ZnIr6Fe [P4/mmm, No. 123] was studied in r2SCAN, where its formation energy per atom equals -0.03 eV per atom.
Within r2SCAN, Hf4AlP [I422] is found to have a B0 of 139 GPa.
Zn8Cu4Y [I4/mmm, No. 139] was studied in r2SCAN, where its 11 component of the elastic stiffness tensor in Voigt notation equals 207 GPa, its 12 component of the elastic stiffness tensor in Voigt notation equals 49.6 GPa, its 13 component of the elastic stiffness tensor in Voigt notation equals 78.5 GPa, its 33 component of the elastic stiffness tensor in Voigt notation equals 169 GPa, its 44 component of the elastic stiffness tensor in Voigt notation equals 31.5 GPa and its 66 component of the elastic stiffness tensor in Voigt notation equals 29.2 GPa.
InAg2Y [P6_3/mmc, No. 194] was studied in r2SCAN, where its wavelength of the reflectance dip equals 710 nm and its dip reflectivity R_dip equals 38 %.